First-principles data

formula	space group	system	method	remark	result
magnesium cadmium telluride (Mg$_{3}$CdTe$_{4}$)	P-43m	bismuth on the tellurium site (Bi$_\text{Te}$), an ordered alloy, in the growth that favours it most, with chemical potentials relative to the elements of 0 eV for Bi and -1.03 eV for Te	r²SCAN+rVV10 with HSE06 band edges	not checked against measurements	formation energy E$_{f}$ of the defect with charge +3 for a Fermi level at the top of the valence band 0.82 eV; formation energy E$_{f}$ of the defect with charge +2 for a Fermi level at the top of the valence band 0.87 eV; formation energy E$_{f}$ of the defect with charge +1 for a Fermi level at the top of the valence band 1.07 eV; formation energy E$_{f}$ of the defect with charge 0 for a Fermi level at the top of the valence band 1.67 eV; formation energy E$_{f}$ of the defect with charge -1 for a Fermi level at the top of the valence band 2.87 eV; energy of defect formation with the Fermi level at the gap centre 1.50 eV
scandium aluminum nitride (ScAl$_{7}$N$_{8}$)	Cm	boron on the nitrogen site (B$_\text{N}$), an ordered alloy, on the 2a site with 4 Al neighbours at a mean 1.94 Å, with the pure elements as reservoirs	HSE06 hybrid DFT	an unsure finite-size correction; not checked against measurements	formation energy E$_{f}$ of the defect with charge +6 for a Fermi level at the top of the valence band -2.50 eV
rhombohedral YOF	-	bromine on the oxygen site (Br$_\text{O}$), in the growth that favours it most, with chemical potentials relative to the elements of -3.09 eV for Br and -6.61 eV for O	r²SCAN with HSE06 band edges	not converged with the cell's size; not checked against measurements	formation energy E$_{f}$ of the defect with charge +1 for a Fermi level at the top of the valence band -1.50 eV; formation energy E$_{f}$ of the defect with charge -1 for a Fermi level at the top of the valence band 9.92 eV; energy of defect formation with the Fermi level at the gap centre 1.82 eV
macedonite (PbTiO$_{3}$)	-	selenium on the oxygen site (Se$_\text{O}$), on the 1b site with 1 Ti neighbours at a mean 1.76 Å, in the growth that favours it most, with chemical potentials relative to the elements of -0.06 eV for Se and -1.41 eV for O	r²SCAN with HSE06 band edges	an unsure finite-size correction; not checked against measurements	formation energy E$_{f}$ of the defect with charge +6 for a Fermi level at the top of the valence band -0.62 eV; formation energy E$_{f}$ of the defect with charge +5 for a Fermi level at the top of the valence band 0.21 eV
indium aluminum arsenide (InAl$_{3}$As$_{4}$)	P-43m	boron interstitial defect (B$_\text{i}$), an ordered alloy, in the growth that favours it most, with chemical potentials relative to the elements of -0.11 eV for B	r²SCAN with HSE06 band edges	a lower state may be missing; not checked against measurements	formation energy E$_{f}$ of the defect with charge -3 for a Fermi level at the top of the valence band 10.44 eV; energy of defect formation with the Fermi level at the gap centre 3.88 eV
tetragonal GeO$_{2}$	-	cadmium on the germanium site (Cd$_\text{Ge}$), in the growth that favours it most, with chemical potentials relative to the elements of -1.7 eV for Cd and -3.25 eV for Ge	r²SCAN with HSE06 band edges	not checked against measurements	formation energy E$_{f}$ of the defect with charge 0 for a Fermi level at the top of the valence band 4.94 eV; formation energy E$_{f}$ of the defect with charge -2 for a Fermi level at the top of the valence band 8.05 eV
t-ZrO$_{2}$	-	niobium on the zirconium site (Nb$_\text{Zr}$), in the growth that favours it most, with chemical potentials relative to the elements of -0.85 eV for Nb and -3.63 eV for Zr	r²SCAN with HSE06 band edges	not checked against measurements	formation energy E$_{f}$ of the defect with charge -2 for a Fermi level at the top of the valence band 10.90 eV
rutile MgF$_{2}$	-	selenium on the fluorine site (Se$_\text{F}$), in the growth that favours it most, with chemical potentials relative to the elements of 0 eV for Se and -4.27 eV for F	r²SCAN with HSE06 band edges	an unsure finite-size correction; not checked against measurements	formation energy E$_{f}$ of the defect with charge +5 for a Fermi level at the top of the valence band -6.76 eV; formation energy E$_{f}$ of the defect with charge +4 for a Fermi level at the top of the valence band -6.52 eV; formation energy E$_{f}$ of the defect with charge +3 for a Fermi level at the top of the valence band -5.68 eV; formation energy E$_{f}$ of the defect with charge +2 for a Fermi level at the top of the valence band -2.96 eV
magnesium zinc selenide (MgZnSe$_{2}$)	P-4m2	arsenic interstitial defect (As$_\text{i}$), an ordered alloy, in the growth that favours it most, with chemical potentials relative to the elements of 0 eV for As	r²SCAN+rVV10 with HSE06 band edges	a lower state may be missing; an unsure finite-size correction; not checked against measurements	formation energy E$_{f}$ of the defect with charge +4 for a Fermi level at the top of the valence band 1.04 eV
magnesium zinc selenide (MgZn$_{3}$Se$_{4}$)	P-43m	potassium on the magnesium site (K$_\text{Mg}$), an ordered alloy, in the growth that favours it most, with chemical potentials relative to the elements of -2.18 eV for K and -2.81 eV for Mg	r²SCAN with HSE06 band edges + a polaron self-interaction correction	not converged with the cell's size; not checked against measurements	formation energy E$_{f}$ of the defect with charge 0 for a Fermi level at the top of the valence band 2.28 eV
bixbyite Sc$_{2}$O$_{3}$	-	arsenic on the oxygen site (As$_\text{O}$), with the pure elements as reservoirs	HSE06 hybrid DFT	an unsure finite-size correction; not checked against measurements	formation energy E$_{f}$ of the defect with charge +7 for a Fermi level at the top of the valence band -5.05 eV
rhombohedral LaAlO3	R-3c	Nb on La's site, in the growth that favours it most, with chemical potentials relative to the elements of -0.66 eV for Nb and -3.74 eV for La	r²SCAN with HSE06 band edges	not checked against measurements	formation energy E$_{f}$ of the defect with charge +2 for a Fermi level at the top of the valence band -3.31 eV; formation energy E$_{f}$ of the defect with charge +1 for a Fermi level at the top of the valence band -0.52 eV; formation energy E$_{f}$ of the defect with charge 0 for a Fermi level at the top of the valence band 2.90 eV; formation energy E$_{f}$ of the defect with charge -1 for a Fermi level at the top of the valence band 7.80 eV; energy of defect formation with the Fermi level at the gap centre 2.00 eV
indium aluminum phosphide (InAl$_{3}$P$_{4}$)	P-43m	potassium interstitial defect (K$_\text{i}$), an ordered alloy, in the growth that favours it most, with chemical potentials relative to the elements of -0.84 eV for K	r²SCAN with HSE06 band edges	a lower state may be missing; not checked against measurements	formation energy E$_{f}$ of the defect with charge +1 for a Fermi level at the top of the valence band 2.66 eV; energy of defect formation with the Fermi level at the gap centre 3.86 eV
Ga7AlAs8	F-43m	Rh on Al's site, an ordered alloy, in the growth that favours it most, with chemical potentials relative to the elements of -1.3 eV for Rh and -1.03 eV for Al	r²SCAN with HSE06 band edges	a lower state may be missing; not checked against measurements	formation energy E$_{f}$ of the defect with charge +1 for a Fermi level at the top of the valence band 2.04 eV; formation energy E$_{f}$ of the defect with charge 0 for a Fermi level at the top of the valence band 2.62 eV; energy of defect formation with the Fermi level at the gap centre 2.62 eV
Ge$_{4}$SeS$_{3}$	P-1	tungsten on the germanium site (W$_\text{Ge}$), an ordered alloy, on the 2i site with 3 S neighbours at a mean 2.44 Å, in the growth that favours it most, with chemical potentials relative to the elements of -1.54 eV for W and 0 eV for Ge	r²SCAN+rVV10 with HSE06 band edges	not checked against measurements	formation energy E$_{f}$ of the defect with charge +4 for a Fermi level at the top of the valence band 3.48 eV; formation energy E$_{f}$ of the defect with charge +3 for a Fermi level at the top of the valence band 3.27 eV; formation energy E$_{f}$ of the defect with charge +1 for a Fermi level at the top of the valence band 2.69 eV; formation energy E$_{f}$ of the defect with charge 0 for a Fermi level at the top of the valence band 3.35 eV; formation energy E$_{f}$ of the defect with charge -1 for a Fermi level at the top of the valence band 4.28 eV; formation energy E$_{f}$ of the defect with charge -2 for a Fermi level at the top of the valence band 5.46 eV
ZrSiO4	I41/amd	Mo on Si's site, with the pure elements as reservoirs	HSE06 hybrid DFT	a hybrid suits this metal reservoir poorly; not checked against measurements	formation energy E$_{f}$ of the defect with charge -3 for a Fermi level at the top of the valence band 22.89 eV; formation energy E$_{f}$ of the defect with charge -4 for a Fermi level at the top of the valence band 29.19 eV
gallium aluminum nitride (GaAl$_{7}$N$_{8}$)	Cm	niobium on the gallium site (Nb$_\text{Ga}$), an ordered alloy, in the growth that favours it most, with chemical potentials relative to the elements of -1.36 eV for Nb and -0.01 eV for Ga	r²SCAN with HSE06 band edges	not checked against measurements	formation energy E$_{f}$ of the defect with charge +2 for a Fermi level at the top of the valence band -2.95 eV; formation energy E$_{f}$ of the defect with charge +1 for a Fermi level at the top of the valence band -0.09 eV; formation energy E$_{f}$ of the defect with charge 0 for a Fermi level at the top of the valence band 3.52 eV; formation energy E$_{f}$ of the defect with charge -1 for a Fermi level at the top of the valence band 8.59 eV; formation energy E$_{f}$ of the defect with charge -2 for a Fermi level at the top of the valence band 14.48 eV; energy of defect formation with the Fermi level at the gap centre 2.28 eV
hafnium zirconium oxide (HfZrO$_{4}$)	P2$_{1}$	lead on the zirconium site (Pb$_\text{Zr}$), an ordered alloy, in the growth that favours it most, with chemical potentials relative to the elements of -1.39 eV for Pb and -9.04 eV for Zr	r²SCAN with HSE06 band edges	not checked against measurements	formation energy E$_{f}$ of the defect with charge 0 for a Fermi level at the top of the valence band 0.99 eV; formation energy E$_{f}$ of the defect with charge -1 for a Fermi level at the top of the valence band 4.07 eV; formation energy E$_{f}$ of the defect with charge -2 for a Fermi level at the top of the valence band 6.91 eV; energy of defect formation with the Fermi level at the gap centre 0.99 eV
GaAlSb2	P-4m2	P on Al's site, an ordered alloy, in the growth that favours it most, with chemical potentials relative to the elements of -0.98 eV for P and -0.48 eV for Al	r²SCAN+rVV10 with HSE06 band edges	not checked against measurements	formation energy E$_{f}$ of the defect with charge +2 for a Fermi level at the top of the valence band 1.73 eV; formation energy E$_{f}$ of the defect with charge +1 for a Fermi level at the top of the valence band 2.06 eV; formation energy E$_{f}$ of the defect with charge 0 for a Fermi level at the top of the valence band 2.78 eV; formation energy E$_{f}$ of the defect with charge -1 for a Fermi level at the top of the valence band 4.07 eV; formation energy E$_{f}$ of the defect with charge -2 for a Fermi level at the top of the valence band 5.35 eV; energy of defect formation with the Fermi level at the gap centre 2.61 eV
zinc-blende InSb	-	silver on the indium site (Ag$_\text{In}$), in the growth that favours it most, with chemical potentials relative to the elements of 0 eV for Ag and -0.41 eV for In	r²SCAN+rVV10 with HSE06 band edges	an unsure finite-size correction; not checked against measurements	formation energy E$_{f}$ of the defect with charge 0 for a Fermi level at the top of the valence band 1.55 eV; formation energy E$_{f}$ of the defect with charge -1 for a Fermi level at the top of the valence band 1.67 eV; formation energy E$_{f}$ of the defect with charge -2 for a Fermi level at the top of the valence band 1.97 eV; energy of defect formation with the Fermi level at the gap centre 1.49 eV
monoclinic As$_{2}$Se$_{3}$	-	gadolinium on the arsenic site (Gd$_\text{As}$), on the 4e site with 3 Se neighbours at a mean 2.42 Å, with chemical potentials relative to the elements of 0 eV for Gd and 0 eV for As	r²SCAN+rVV10 with HSE06 band edges	not converged with the cell's size; the guest's 4f shell is frozen; not checked against measurements	formation energy E$_{f}$ of the defect with charge +2 for a Fermi level at the top of the valence band -4.66 eV; formation energy E$_{f}$ of the defect with charge +1 for a Fermi level at the top of the valence band -4.12 eV; formation energy E$_{f}$ of the defect with charge 0 for a Fermi level at the top of the valence band -3.98 eV; energy of defect formation with the Fermi level at the gap centre -3.98 eV
zinc-blende InP	F-43m	interstitial N, in the growth that favours it most, with chemical potentials relative to the elements of -1.03 eV for N	r²SCAN+rVV10 with HSE06 band edges	a lower state may be missing; the defect may not keep this charge in a larger cell; not checked against measurements	formation energy E$_{f}$ of the defect with charge +3 for a Fermi level at the top of the valence band 3.34 eV
Si2CN4	Aea2	Re on C's site, with the pure elements as reservoirs	HSE06 hybrid DFT	a hybrid suits this metal reservoir poorly; not checked against measurements	formation energy E$_{f}$ of the defect with charge -1 for a Fermi level at the top of the valence band 6.78 eV; formation energy E$_{f}$ of the defect with charge -2 for a Fermi level at the top of the valence band 11.40 eV; formation energy E$_{f}$ of the defect with charge -3 for a Fermi level at the top of the valence band 16.07 eV
c-BN	-	bromine on the nitrogen site (Br$_\text{N}$), with the pure elements as reservoirs	HSE06 hybrid DFT	not checked against measurements	formation energy E$_{f}$ of the defect with charge -2 for a Fermi level at the top of the valence band 27.41 eV